Computed values

Calculations on a ScZrIn(100) slab (space group I4mm) (film thickness 6.6 Å) with vdW-DF2 (remark: doubtful: it includes the strain energy of another functional's geometry) yield a specific surface energy of 1.0 J m-2.
Calculations on Cu$_{2}$C$_{2}$N$_{2}$TeS (space group Pm) with HSE06 yield a calculated E$_{gap}$ of 2.7 eV.
With HSE06, we obtain for a FeNi$_{5}$(010) slab (space group Cmmm) (film thickness 15.6 Å) (remark: doubtful: it includes the strain energy of another functional's geometry) a specific surface energy of 2.0 J m-2.
Calculations on Lu substituting for Y (7-fold site) in Y4Ir2Pd (space group R-3m) (1 in 16) with TM (remark: doubtful: it includes the strain energy of another functional's geometry) yield a substitutional energy of -0.2 eV.
With HSE06, we obtain for a Ta$_{5}$Pd(110) slab (space group P4/mmm) (film thickness 4.6 Å) a DOS within ~0.2 eV of E$_{F}$ of 0.781 states/eV per atom.
With r²SCAN+SOC, we obtain for neutral interstitial N in Zr$_{4}$InGeN$_{2}$ (space group P$\bar{6}$m2) (32-atom supercell, elemental reference states) a formation enthalpy of 0.2 eV.
Calculations on monoclinic Al₈GaInAs₈Sb₂ (space group Pm) with MACE-MPA-0+D3(BJ) (machine-learned potential) yield a longitudinal sound speed in the polycrystalline material of 5.206 km s⁻¹, a polycrystalline transverse sound velocity of 2.653 km s⁻¹ and a Debye temperature Θ$_{D}$ from the average sound velocity of 305.5 K.
With PET-OMat-S (machine-learned potential), we obtain for Ni incorporated on the Ir sublattice in A15 V$_{3}$Ir (1-in-8 replacement) a substitutional energy of 1.4 eV.
With PET-OMat-S (machine-learned potential), we obtain for Zr4ZnInC2 (space group P-6m2) a G$_{Hill}$ of 61.54 GPa, a VRH Young's modulus of 154.3 GPa, a c$_{11}$ of 224.6 GPa, a c$_{12}$ of 70.32 GPa, a c$_{13}$ of 51.04 GPa and a c$_{33}$ of 163.0 GPa.
With PBEsol, we obtain for a TiAu$_{3}$Zn$_{2}$(110) slab (space group P4/mmm) (film thickness 6.5 Å) a net magnetic moment μ of 0.0 μ_B/atom.
Calculations on the (010) surface of TaVGe (space group Pnma) (6.8 Å film) with PBEsol yield a calculated E$_{gap}$ of 0.0 eV.
With OFR2, we obtain for Y$_{3}$PdNiCuAl$_{3}$ (space group P3) a DOS within ~0.4 eV of E$_{F}$ of 0.688 states/eV per atom.
With HSE06, we obtain for the (11-20) surface of RbGaPH (space group P3m1) (5.9 Å film) a specific surface energy of 0.4 J m-2.
With r²SCAN+D3(BJ)-ATM, we obtain for A15 V3Au (space group Pm-3n) a DOS within ~0.4 eV of E$_{F}$ of 1.325 states/eV per atom.
Calculations on Zn incorporated on the Co sublattice in a sheet of CoAlCl$_{6}$ (1-in-4 replacement) with HSE06 yield a cell spin magnetic moment of 1 Bohr magnetons and a highest spin moment of any atom of 0.127 Bohr magnetons.
Calculations on a MgHgZnS$_{3}$(010) slab (space group Imm2) (film thickness 8.0 Å) with SG4 yield an ionization potential of 5.7 eV.